| Crystal | Space group | Case | Method | Calculated smallest direct gap [eV] |
|---|---|---|---|---|
| InLaN4Sc2 | Pmmm, no. 47 | - | hybrid DFT (HSE06) | 1.335 |
| Ga4Te3Se | P3m1 | at 6 GPa | r2SCAN+rVV10 | 0.733 |